## GaSe, two-dimensional structure, uniaxial strain of +3% in the sheet plane, transverse to the shortest primitive vector
DFT-PBE results
average nearest-neighbour interatomic distance: 2.486 Å
height difference Δz between the highest and lowest atoms: 4.773 Å
distance from selenium to the closest atom in its first coordination shell: 2.500 Å
longest Se bond length in the first coordination shell: 2.526 Å
in-plane transverse strain: -0.597 %

## ordered W₀.₅Mo₀.₅O₃ [P4/n], +2.4% biaxial strain parallel to (001), zero out-of-plane strain
DFT-PBEsol results
average nearest-neighbour interatomic distance: 1.809 Å
distance from oxygen to the closest atom in its first coordination shell: 1.713 Å
longest O bond length in the first coordination shell: 1.905 Å

## 1T-SnSe₂ [P-3m1], ε = +2.25% along [11-20], all other strain components zero
PBE+D3(BJ) results
average nearest-neighbour interatomic distance: 2.727 Å
distance from tin to the closest atom in its first coordination shell: 2.727 Å
longest Sn bond length in the first coordination shell: 2.754 Å

## ordered W₀.₅Mo₀.₅N [P3m1], [1-100]–[11-20] shear strain: +4.5%
DFT-r2SCAN results
average nearest-neighbour interatomic distance: 2.145 Å
distance from tungsten to the closest atom in its first coordination shell: 2.110 Å
longest W bond length in the first coordination shell: 2.269 Å

## NiAgCuIn [Pmmm], on the lattice of PtAgCuIn
DFT-PBEsol results
average nearest-neighbour interatomic distance: 2.772 Å
⟨d⟩ from the Ni site to its 12 NNs: 2.814 Å

## PbTl₂GeTe₂, two-dimensional structure, ε_xx = +2.4%, other strain components zero, x ∥ shortest lattice vector
DFT-PBEsol results
average nearest-neighbour interatomic distance: 2.792 Å
height difference Δz between the highest and lowest atoms: 9.106 Å
distance from thallium to the closest atom in its first coordination shell: 2.660 Å
longest Tl bond length in the first coordination shell: 2.919 Å

## ordered PbZr₀.₅Ti₀.₅O₃ [Pmm2], biaxially strained by +1.5% in the (001) plane
DFT-PBEsol results
remark: doubtful: the cells may differ in a second way, such as a distortion that only some of them made, so their differences needn't come from the stated change
average nearest-neighbour interatomic distance: 2.015 Å
distance from titanium to the closest atom in its first coordination shell: 1.807 Å
longest Ti bond length in the first coordination shell: 2.251 Å
ε_zz (z normal to the (001) plane): -2.469 %

## cubic CsPbBr3 [Pm-3m], +3% shear strain between [110] and [001]
DFT-PBEsol results
average nearest-neighbour interatomic distance: 3.176 Å
distance from cesium to the closest atom in its first coordination shell: 4.115 Å
longest Cs bond length in the first coordination shell: 4.203 Å

## Nb5Ga13 [Cmmm], -3% uniaxial strain along [001], other dimensions held
DFT-PBE results
average nearest-neighbour interatomic distance: 2.648 Å
distance from gallium to the closest atom in its first coordination shell: 2.608 Å
longest Ga bond length in the first coordination shell: 3.212 Å

## AlP [P6₃mc], with the lattice vectors of AlAs
DFT-PBEsol results
average nearest-neighbour interatomic distance: 2.456 Å
⟨d⟩ from the P site to its 4 NNs: 2.459 Å

## HfSn₂S₄Se₂, two-dimensional structure, both in-plane lattice constants changed by +1.2%
DFT-PBE results
average nearest-neighbour interatomic distance: 2.612 Å
height difference Δz between the highest and lowest atoms: 3.164 Å
distance from selenium to the closest atom in its first coordination shell: 2.702 Å
longest Se bond length in the first coordination shell: 2.781 Å

## TaPtSe₄ [P2/m], with the lattice vectors of TaPtS₄
PBE+D3(BJ) results
average nearest-neighbour interatomic distance: 2.531 Å
⟨d⟩ from the Se site to its 3 NNs: 2.544 Å

## HfV₂C₂Si [P3m1], -3.6% biaxial strain parallel to (0001), zero out-of-plane strain
DFT-PBE results
average nearest-neighbour interatomic distance: 2.144 Å
distance from carbon to the closest atom in its first coordination shell: 1.985 Å
longest C bond length in the first coordination shell: 2.177 Å

## ordered Ga₀.₅Al₀.₅P₀.₅Sb₀.₅ [Pmm2], +2% biaxial strain parallel to (010), zero out-of-plane strain
DFT-PBEsol results
average nearest-neighbour interatomic distance: 2.491 Å
distance from antimony to the closest atom in its first coordination shell: 2.621 Å
longest Sb bond length in the first coordination shell: 2.650 Å

## ThPt₂Si₂ [P4/nmm], -3% biaxial strain parallel to (001), zero out-of-plane strain
DFT-r2SCAN results
average nearest-neighbour interatomic distance: 2.557 Å
distance from thorium to the closest atom in its first coordination shell: 3.149 Å
longest Th bond length in the first coordination shell: 3.761 Å

## ordered Cd₀.₅Hg₀.₅S [Pmm2], -3% biaxial strain parallel to (100), zero out-of-plane strain
DFT-PBE results
average nearest-neighbour interatomic distance: 2.528 Å
distance from cadmium to the closest atom in its first coordination shell: 2.520 Å
longest Cd bond length in the first coordination shell: 2.523 Å

## Ag₅Pb₂O₆ [P-31m], [0001]–[11-20] shear strain: +6.75%
DFT-r2SCAN results
average nearest-neighbour interatomic distance: 2.168 Å
distance from oxygen to the closest atom in its first coordination shell: 2.115 Å
longest O bond length in the first coordination shell: 2.323 Å

## h-ScN, ε = -3% along [0001], all other strain components zero
DFT-PBEsol results
average nearest-neighbour interatomic distance: 2.131 Å
distance from scandium to the closest atom in its first coordination shell: 2.131 Å
longest Sc bond length in the first coordination shell: 2.160 Å

## MnVN2Br2 [P-6m2], +1.5% biaxial strain in the (0001) plane, other dimensions held
rev-vdW-DF2 results
average nearest-neighbour interatomic distance: 2.133 Å
distance from bromine to the closest atom in its first coordination shell: 2.617 Å
longest Br bond length in the first coordination shell: 2.617 Å

## La₃InN [Pm-3m], with the lattice vectors of Lu₃InN
DFT-PBE results
average nearest-neighbour interatomic distance: 2.540 Å
⟨d⟩ from the La site to its 2 NNs: 2.346 Å

## WMo₆ [Fmmm], +2.25% biaxial strain parallel to (001), zero out-of-plane strain
DFT-PBEsol results
average nearest-neighbour interatomic distance: 2.734 Å
distance from molybdenum to the closest atom in its first coordination shell: 2.732 Å
longest Mo bond length in the first coordination shell: 2.775 Å

## FePd [P6₃/mmc], +2% biaxial strain parallel to (0001), zero out-of-plane strain
DFT-PBEsol results
average nearest-neighbour interatomic distance: 2.657 Å
distance from iron to the closest atom in its first coordination shell: 2.657 Å
longest Fe bond length in the first coordination shell: 2.727 Å

## ordered NiIn₁.₂₅Ga₀.₇₅ [P-43m], with the lattice vectors of Pt₄In₅Ga₃
DFT-r2SCAN results
average nearest-neighbour interatomic distance: 2.683 Å
⟨d⟩ from the Ni site to its 8 NNs: 2.704 Å

## Zr₃NbTi₄Si₈ [Pmm2], +1.6% biaxial strain parallel to (001), zero out-of-plane strain
DFT-PBE results
average nearest-neighbour interatomic distance: 2.687 Å
distance from zirconium to the closest atom in its first coordination shell: 2.761 Å
longest Zr bond length in the first coordination shell: 3.130 Å

## SrPbZr₂O₆ [Pmm2], ε = -3.6% along [010], all other strain components zero
DFT-PBE results
average nearest-neighbour interatomic distance: 2.141 Å
distance from lead to the closest atom in its first coordination shell: 2.512 Å
longest Pb bond length in the first coordination shell: 2.536 Å

## ordered HgS₀.₂₅Se₀.₂₅Te₀.₅ [Pm], with the lattice vectors of Cd₄SSeTe₂
DFT-PBE results
average nearest-neighbour interatomic distance: 2.674 Å
⟨d⟩ from the Hg site to its 4 NNs: 2.751 Å

## CsPbI3 [P4/mbm], +2% biaxial strain in the (001) plane, other dimensions held
DFT-PBE results
average nearest-neighbour interatomic distance: 3.425 Å
distance from iodine to the closest atom in its first coordination shell: 3.255 Å
longest I bond length in the first coordination shell: 3.272 Å

## Bi₂SeTe₂, two-dimensional structure, uniaxial strain of +1% in the sheet plane, transverse to the shortest primitive vector
DFT-PBE results
average nearest-neighbour interatomic distance: 3.046 Å
height difference Δz between the highest and lowest atoms: 7.409 Å
distance from bismuth to the closest atom in its first coordination shell: 2.904 Å
longest Bi bond length in the first coordination shell: 3.283 Å
in-plane transverse strain: -0.275 %

## ordered IrNi₃Ge₀.₅Si₃.₅ [Pm], +1% biaxial strain parallel to (001), zero out-of-plane strain
DFT-r2SCAN results
average nearest-neighbour interatomic distance: 2.321 Å
distance from iridium to the closest atom in its first coordination shell: 2.343 Å
longest Ir bond length in the first coordination shell: 2.910 Å

## argutite (GeO₂), ε = +2% along [001], all other strain components zero
DFT-PBEsol results
average nearest-neighbour interatomic distance: 1.905 Å
distance from germanium to the closest atom in its first coordination shell: 1.905 Å
longest Ge bond length in the first coordination shell: 1.918 Å

## rutile MgF2 [P42/mnm], +2% biaxial strain in the (001) plane, other dimensions held
DFT-PBE results
average nearest-neighbour interatomic distance: 2.031 Å
distance from magnesium to the closest atom in its first coordination shell: 2.031 Å
longest Mg bond length in the first coordination shell: 2.056 Å

## monoclinic CsHSO₄, -1.5% biaxial strain parallel to (100), zero out-of-plane strain
DFT-PBE results
average nearest-neighbour interatomic distance: 1.579 Å
distance from oxygen to the closest atom in its first coordination shell: 1.033 Å
longest O bond length in the first coordination shell: 1.534 Å